DFT results

monoclinic CoFe3Rh8O16 [Cm, No. 8] / r2SCAN+U / volume per atom: 11 Å^3/atom
cubic Ti2Co [Fd-3m, No. 227] / r²SCAN / volume per atom: 15 Å^3/atom
tetragonal Li2BeSnTe4 [I-42m, No. 121] / r2SCAN+rVV10 / volume per atom: 29 Å^3/atom
monoclinic YInO2 [Cm, No. 8] / r²SCAN / volume per atom: 18 Å^3/atom